Simulation summary

With r2SCAN, we obtain for La5Ge6 in #65 a density of 6.52 g/cm³, an energy above competing phases of 33 meV/atom, a cohesive energy of 4.78 eV/atom and a states at Fermi level of 0.59 per eV per atom.
Calculations on La5Sb4S in #166 with the RPA on formation and cohesion (on r2SCAN's orbitals) yield a formation energy by the RPA of -1.55 eV per atom.
Calculations on Sc4C3 in #220 with HSE06 yield a calculated least direct gap of 0.97 eV.
Calculations on MgV2O5 in #63 with r2SCAN+U yield a bulk modulus of 111 GPa.
Calculations on MgZn7Se8 in #216 with HSE06 yield a calculated band gap with spin-orbit coupling of 2.28 eV, a density of 4.91 g/cm³ and an energy above competing phases of 8 meV/atom.
With r2SCAN, we obtain for the (411) surface plane of CrIn4 in #229 a surface energy of 0.72 J/m².
Calculations on ZnMoN2 in #186 with r2SCAN yield a magnetic moment of 0.00 μB per atom.
With r2SCAN, we obtain for Sr2BiOsO6 in #12 a volume of 14.5 Å³ per atom.
With r2SCAN, we obtain for NaAlMo2O8 in C2/c a density of 3.66 g/cm³, an energy above competing phases of -2 meV/atom and a cohesive energy of 5.63 eV/atom. Experimentally, NaAlMo2O8 (C2/c) has a density of 3.638 g/cm³ (monoclinic, theoretical density from crystal structure).
With r2SCAN+rVV10, we obtain for Mg5Te4Se in P3m1 a density of 3.71 g/cm³, an energy above competing phases of 19 meV/atom and a cohesive energy of 3.28 eV/atom.
With r2SCAN, we obtain for Tl2MoCl6 in #139 a volume of 27.1 Å³ per atom.
Calculations on LiCa6Ni2 in #71 with r2SCAN yield a formation energy of -0.03 eV per atom.
With r2SCAN, we obtain for YBi(BO3)2 in #148 a density of 5.54 g/cm³, an energy above competing phases of 23 meV/atom and a cohesive energy of 6.24 eV/atom.
Calculations on Ti5GeSi2 in #140 with r2SCAN yield a bulk modulus of 138 GPa.
With HSE06 with spin-orbit coupling, we obtain for AgAlSnS4 in #82 an excess of the least direct gap over the band gap by HSE06 with spin-orbit coupling of 0.11 eV and a narrowing of HSE06's band gap by spin-orbit coupling of 0.01 eV.
With r2SCAN+DMFT at 600 K with a fixed double counting, we obtain for Ti5TaCo4 in P4/mmm a magnetic ions' share of the states at the poorer edge of the gap by DMFT, taken as 0 if there is no gap or a wide band sets it of 0.00 % and a mean lasting moment of the Co atoms by DMFT of 0.38 μB.
Calculations on scandium iodide in #148 with diffusion Monte Carlo on cohesion (with LDA's fixed nodes, against r2SCAN+rVV10) yield a correction by diffusion Monte Carlo to the cohesive energy of -0.18 eV per atom.
Calculations on rutile-type chromium dioxide with r2SCAN yield a formation energy of -2.19 eV per atom. In experiments on it, the formation enthalpy is -598 kJ/mol (298 K).
With r2SCAN, we obtain for PdCrTiO6 in P42nm (remark: the magnetic order is undecided) a largest atomic moment of 1.63 μB, a magnetisation of 0.00 T and a lead of parallel spins over the best other order of -5 meV per magnetic atom.
Calculations on SnAsSe in #12 with r2SCAN+rVV10 yield a calculated band gap of 0.55 eV.
With r2SCAN+U, we obtain for Rb2Ti4O9 in C2/m a volume of 14.0 Å³ per atom.
With r2SCAN, we obtain for Ti2SnO6 in #162 a calculated band gap of 2.40 eV.
With r2SCAN, we obtain for GeMoO2 in #166 a formation energy of -1.28 eV per atom.
Calculations on Ni2V4O9 in #9 with HSE06 yield a magnetic moment of 0.13 μB per atom.
With the RPA on a reaction (on r2SCAN's orbitals), we obtain for FeCo4 in #87 (reaction: uptake_S) an energy given off on taking up solid S by the RPA of 0.97 eV per S atom.
Calculations on Li6CoCl8 in Fm-3m with r2SCAN yield a formation energy of -1.86 eV per atom.
Calculations on MnRu3 in #194 (no spin) with r2SCAN yield a calculated band gap of 0.00 eV.
With r2SCAN+U, we obtain for Rb2Cu9CdV6O26 in #6 a bulk modulus of 97 GPa.
With HSE06, we obtain for Cd5OS4 in #4 a calculated band gap of 1.91 eV.
With r2SCAN, we obtain for the (113) surface of Mg7In5 in P4/mmm a work function of 3.80 eV.
Calculations on ditungsten boride in #140 with r2SCAN yield a bulk modulus of 349 GPa.
Calculations on Mg2Sn2As3P in #5 with HSE06 yield a calculated least direct gap of 1.49 eV and a calculated band gap with spin-orbit coupling of 1.42 eV.